First-principles data

Formula & Space group & Case & Method & Remark & Result & experiment \\
\hline
bismuth trifluoride & Fm3̄m & - & r²SCAN & - & maximum zone-center phonon frequency without the nonanalytic correction 353 cm-1 & - \\
Rb2TeO3 & P-3 & - & r2SCAN with independent particles and HSE06's gap, where absorption reaches 1 per μm & by direct transitions alone, 0.18 eV above the indirect gap & threshold energy hν for an absorption coefficient of 1 per micron 4.96 eV & - \\
Rb₃NbS₄ & Pnma & - & r2SCAN+rVV10 & - & net magnetic moment μ 0.00 μB per atom & - \\
NaAg₂As₂ & I4/mmm & element: Na & PET-MAD, harmonic, on a structure that the potential relaxed and DFT didn't & - & lowest Γ-point optical phonon frequency from a machine-learned potential (negative if imaginary) 17 cm-1; ω_max(Γ) (MLIP, no LO-TO splitting) 263 cm-1; phonon ω_min over cell-doubling q (ML potential, < 0 if imaginary) 22 cm-1; largest imaginary phonon frequency from a machine-learning potential (given as negative, 0 if none) 0 cm-1; highest phonon wavenumber calculated with a machine-learning force field 263 cm-1; average phonon frequency from a machine-learning interatomic potential 110 cm-1 & - \\
AsTeI & P3m1 & - & r2SCAN+rVV10 & - & smallest principal value of the conduction-band effective mass tensor 0.47 m_0; electron effective mass in the heaviest direction 0.75 m_0; conduction-band density of states effective mass 1.12 m_0; splitting between the lowest and next conduction bands at the conduction band minimum 0.37 eV; smallest splitting between the lowest and next conduction bands near the conduction band minimum 0.31 eV; lowest hole effective mass in any crystal direction 0.50 m_0 & - \\
monocalcium aluminate & P2₁/m & - & a calculation of effective masses (r2SCAN on HSE06's structure, without spin-orbit coupling) & - & lowest hole effective mass in any crystal direction 0.56 m_0; energy separation to the next band at the valence band maximum 0.37 eV; smallest splitting between the lowest and next conduction bands near the conduction band minimum 0.65 eV; smallest energy separation to the next band among states near the valence band maximum 0.31 eV & - \\
Nb₃Fe₃C & Fd3̄m & - & r2SCAN, from the Fermi surface & - & average Drude plasma frequency 1.75 eV & - \\
Cs₂PtCl₄F & P4/mmm & - & r2SCAN+rVV10 with independent particles and HSE06's gap, where absorption reaches 1 per μm & 0.88 eV above the gap & threshold energy hν for an absorption coefficient of 1 per micron 2.66 eV & - \\
ZrBrCl & P-3m1 & - & vdW-DF-cx & - & density ρ 5.00 g/cm³; decomposition energy ΔEd (compound minus competing phases) 9 meV/atom & - \\
delafossite platinum cobaltate & - & - & r2SCAN, from the optical spectrum & - & plasma frequency of the conduction electrons 4.82 eV & - \\
HoScB₄ & Pbam & - & r²SCAN & - & density ρ 6.21 g/cm³; decomposition energy ΔEd (compound minus competing phases) 165 meV/atom; D(EF) 0.28 per eV per atom & - \\
indium fluoride & Pm3̄m & - & HSE06 & - & calculated direct band gap 6.89 eV & InF3 (R-3c): band gap = 8.2 eV \\